Simulation summary

bare C54-phase TiSi2(001), surface Ti atom (bonded to 6 Si, and to O and C of the adsorbate; 0.1 Å above the adsorbate-free surface's top heavy atom) beside intact adsorbed CO, areal coverage of 0.64 per square nanometer by RPBE ΔSCF on r2SCAN+rVV10 geometries (remark: its lab check passed, but had no case like this; the thin slab distorts; the surface is metastable, as it has a lower form) -> binding energy offset of the titanium 2p3/2 photoemission peak from the substrate's own peak 0.69 eV
an O vacancy near the interface of nitrided SiO2 on the polar faces of 4H-SiC, 1.5 Å into the amorphous SiO2 from interface 2, the C face, (000-1), of 4H-SiC against nitrided SiO2, at a site bonded to 2 Si by HSE06 hybrid DFT (remark: one site in one model; a metastable level; this method missed its lab check) -> thermodynamic transition level ε(+2/+1) relative to the 4H-SiC valence band maximum 0.77 eV, E_CBM − ε(+2/+1) in 4H-SiC 2.37 eV, thermodynamic transition level ε(+2/+1) relative to the valence band maximum of amorphous SiO2 3.05 eV, separation between the amorphous SiO2 conduction-band edge and the +2/+1 trap level, EC − Et 4.42 eV, thermodynamic transition level ε(+1/0) relative to the 4H-SiC valence band maximum 0.47 eV, E_CBM − ε(+1/0) in 4H-SiC 2.66 eV
gaseous MoBr(CO)4, name: bromotetracarbonylmolybdenum by binary-encounter-Bethe (BEB) theory on Hartree-Fock orbitals with an ωB97M-V threshold (remark: not checked against measurements; Hartree-Fock's electronic state may differ from DFT's) -> maximum total electron ionization cross section σ_max 18.3 Å², electron energy E_max at peak ionization cross section 84 eV
amorphous indium zinc oxide with an atomic In:Zn ratio of 2:1, In atom (neighbours O at 2.08, 2.15, 2.18, 2.22, 2.29 and 2.34 Å; nearest metal In at 3.23 Å; 3.3 Å from the defect) at an O vacancy (charge +2; the missing O was bonded to 3 In and 1 Zn; nearest metals Zn at 1.9 Å, In at 2.1 Å, In at 2.4 Å, In at 2.9 Å and In at 3.3 Å) by HSE06 ΔSCF on r2SCAN geometries (remark: not checked against measurements; a learned potential made the glass; includes a lasting rearrangement of the glass; without the cell's charged background, about 0.2 eV higher per unit of positive charge) -> In 3d core-level binding energy shift relative to the In average in the defect-free film 0.43 eV
antipolar orthorhombic (Pbca) Hf0.5Zr0.5O2 with Gd on 6.25% of the cation sites and compensating vacancies on 1.56% of the O sites, clamped to the polar phase's (111) plane at -1% biaxial strain, in its own lowest orientation, one quasi-random Hf15Zr15Gd2O63 cell by HSE06 on r2SCAN+rVV10 geometries (remark: not checked against measurements) -> energy relative to the polar orthorhombic Pca2_1 film -6.0 meV per formula unit
La-doped polar orthorhombic Hf0.5Zr0.5O2 (Pca2₁) with La on 6.25% of cation sites and charge-compensating vacancies on 1.56% of O sites, (111) film, +2% biaxial strain, one Hf15Zr15La2O63 SQS by DFT-LDA (remark: not checked against measurements) -> calculated bandgap energy (counting any defect levels) 3.48 eV
4H-SiC (P63mc), interstitial Fe, 4H polytype, charge -1, spin 1/2, about C1 symmetry, nucleus: Si with 4 C at 1.88 to 2.03 Å and 1 Fe at 2.19 Å, 2.19 Å from the atom with the most spin by r2SCAN on HSE06 geometries (remark: the isotropic part lacks core polarization) -> ²⁹Si a_iso 7.80 MHz, anisotropic part b of the silicon-29 hyperfine interaction (where A∥ = a + 2b) -4.25 MHz
gas-phase reaction GeH3(OMe) → GeH2 + MeOH by CCSD(T)//PBE0-D3(BJ) (remark: not checked against measurements) -> ΔH^‡(298 K), single step 232.9 kJ/mol
gas-phase reaction Ga(tfac) → Ga + tfac, tfac: trifluoroacetylacetonato by ωB97M(2)//PBE0-D3(BJ) (remark: not checked against measurements) -> ΔH_diss(298 K) of the bond 431.0 kJ/mol
polar orthorhombic (Pca21) HfO2 with Ba on 3.12% of the cation sites and compensating vacancies on 1.56% of the O sites, clamped to the polar phase's (001) plane at +3% biaxial strain, in its own lowest orientation, one quasi-random Hf31BaO63 cell by r2SCAN+rVV10 -> Q_Bader(Ba), mean 1.54 e, Q_Bader(Hf), mean 2.73 e, Q_Bader(O), mean -1.37 e
gaseous Si(OH)(OEt)3, name: triethoxy(hydroxy)silane by binary-encounter-Bethe (BEB) theory on Hartree-Fock orbitals with an ωB97M-V threshold (remark: not checked against measurements) -> Maxwellian-averaged ionization rate coefficient at an electron temperature of 2 eV 2.3e-16 m³/s, Maxwellian-averaged ionization rate coefficient at an electron temperature of 3 eV 2.5e-15 m³/s, Maxwellian-averaged ionization rate coefficient at an electron temperature of 5 eV 2.1e-14 m³/s, Maxwellian-averaged ionization rate coefficient at an electron temperature of 10 eV 1.3e-13 m³/s
gaseous Al(SiH3)3, name: tris(silyl)aluminium by ωB97M-V//ωB97X-D3(BJ) -> Al 3p weight in the excess-electron MO of the relaxed anion 63 %, H 1s weight in the excess-electron MO of the relaxed anion 11 %, Al 3s weight in the excess-electron MO of the relaxed anion 10 %, Si 3p weight in the excess-electron MO of the relaxed anion 6 %, excess-electron MO fraction outside the free atoms' occupied AO shells (optimized anion) 9 %, r_rms (added-electron orbital, anion at its optimized geometry) 2.2 Å
α-cristobalite SiO2(101) with 4.9 single silanols per nm², etch step (*O)3Si(CF3) + HCl(g) → (*O)3SiCl + CHF3(g) (HCl replacing CF3), 1.63 nm² cell by HSE06-D3(BJ)//r2SCAN+rVV10 -> lowest unoccupied energy level of the slab relative to vacuum after the reaction step and removal of any gaseous product -1.44 eV
the reaction CH3CO* → CH2CO* + H* on W(110) by RPBE//rev-vdW-DF2 -> energy barrier for the surface reaction from the adsorbed initial state 0.50 eV
NbAs (No. 109), unsupported (112) film with a thickness of 0.45 nm, made, thickness: 4 atomic layers, surfaces: nonequivalent, top termination: Nb by RPBE on rescaled r2SCAN geometries (remark: this method missed its lab check on elements' work functions; counted from a Fermi level inside its gap) -> electron work function W, mean of the top and bottom sides 4.41 eV
SrTiO3 (perovskite, 4 f.u.) with Ga-for-Ti substitution (×1) and interstitial H (×1), lowest in energy of the configurations tested, no applied stress, space group Pm by r2SCAN+rVV10 (remark: not checked against measurements) -> mean strontium–ligand distance 2.720 Å, d_min of Sr bonds 2.572 Å, effective co-ordination number of strontium 10.9, largest strontium shift from the ideal position 0.13 Å, mean titanium–ligand distance 1.942 Å, d_min of Ti bonds 1.810 Å
C (No. 227), sheared along [-1-12] on (111), cell otherwise free to relax by RPBE (remark: the same calculation in r2SCAN missed its lab check; the crystal gives way abruptly) -> ideal shear strength τ_max (first peak of true stress vs. strain) 125.8 GPa
non-crystalline In2O3, In atom (bonded to 6 O; 3.26 Å from the defect) at interstitial H (charge -1; as H on metal; nearest metals In at 1.8 Å, In at 2.0 Å, In at 2.5 Å, In at 3.3 Å and In at 3.7 Å) by r2SCAN meta-GGA (remark: not checked against measurements; a learned potential made the glass; usually not the lowest form at this charge; without the cell's charged background, about 0.2 eV higher per unit of positive charge; with the core hole its sign may differ) -> initial-state contribution to the In 1s binding energy shift from the average over In atoms in the defect-free film -0.45 eV, initial-state contribution to the In 1s binding energy shift, referenced to the same atom with no defect present -0.04 eV
reaction [Zn(NH3)3(H2O)3]²⁺ ⇌ [Zn(NH3)3(OH)]⁺ + 2 H2O + H⁺ in aqueous solution by ωB97M-V/C-PCM//B3LYP-D4 with no outer waters and a literature proton hydration energy (remark: the same calculation in ωB97M-V/SMD missed its lab check) -> acid dissociation constant (pKa) at 25 °C 5.0
rhombohedral AlF3, nickel interstitial defect by DD-RSH-CAM (remark: a lower state may be missing; this method missed its lab check on levels) -> emission linewidth at room temperature for hole capture by the +1 charge state 0.86 eV
Σ3 (112)[1-10] symmetric tilt CSL boundary in CsCl-type RuAl with Al substituted by Cu, segregation site: most compressed Al, boundary area per solute atom = 0.87 nm² by r2SCAN meta-GGA (remark: not checked against measurements; a lower, rearranged form isn't counted; the host has moments that may be an artifact) -> solute segregation energy, referenced to a substitutional site in bulk RuAl (negative values favour segregation) -0.13 eV
gaseous AlCl(NH2)2, name: diamidochloroaluminium by ωB97X-D3(BJ) -> internuclear separation R(Al–Cl) 2.098 Å, distance between the central Al atom and a coordinating N atom 1.761 Å, θ(Cl–Al–N) 118 deg, angle N-Al-N 124 deg
EtNH2 adsorbed on bare CoSi2(111), ending in a Si-Co-Si trilayer, coverage 0.91 per nm², intact by r2SCAN+rVV10 -> shortest adsorbate–surface N–Si distance 1.94 Å, largest C-N bond length change, adsorbed minus free molecule 0.029 Å, largest C-H bond length change, adsorbed minus free molecule -0.010 Å, largest N-H bond length change, adsorbed minus free molecule 0.010 Å
amorphous InGaZnO_x (In/Ga/Zn molar ratio 1/3/6), Ga atom (neighbours O at 1.80, 1.84 and 1.93 Å; H at 1.60 Å; nearest metal Zn at 2.95 Å; 1.6 Å from the defect) at interstitial H (charge -1; as H on metal; nearest metals Ga at 1.6 Å, Zn at 1.9 Å, Zn at 2.6 Å, Ga at 2.7 Å and Ga at 3.1 Å) by r2SCAN meta-GGA (remark: such values missed their lab check; a learned potential made the glass; usually not the lowest form at this charge) -> ⁷¹Ga quadrupole coupling C_Q (eQV_zz/h) -21.8 MHz, quadrupolar asymmetry parameter ηQ 0.62